Calculated properties

At the DFT (r2SCAN) level, BaAlSi [P-6m2] shows a reflectance (450 nm) of 34 %, a reflectance (550 nm) of 36 %, a reflectance (633 nm) of 37 % and a reflectance (650 nm) of 36 %.
According to DFT (r2SCAN), La₆IrGa₂ [Amm2] has a states at the Fermi level per eV per atom of its element (La 5d) of 0.74, a states at the Fermi level per eV per atom of its element (La 4f) of 0.084, a states at the Fermi level per eV per atom of its element (Ir 5d) of 0.27, a states at the Fermi level per eV per atom of its element (Ga 4s) of 0.012 and a states at the Fermi level per eV per atom of its element (Ga 4p) of 0.40.